First-principles data

H-terminated Si(111) (one H per top-layer Si atom), S atom (in ClOS; bonded to O and Cl) of reacted SOCl2 (split into ClOS (on Si) and Cl (on Si)), surface coverage 0.87 nm⁻² | r²SCAN ΔSCF on r²SCAN+rVV10 geometries (remark: not checked against measurements; other products may be lower; less sure, as electrons probably drifted into a level that the hole pulls down) | ΔE_b(S 2p3/2) relative to the S site with bonds to O and 2 Cl in an isolated SOCl2 molecule: -5.02 eV | final-state part of the S 2p3/2 XPS binding-energy shift relative to S bonded to O and 2 Cl in isolated SOCl2: -2.06 eV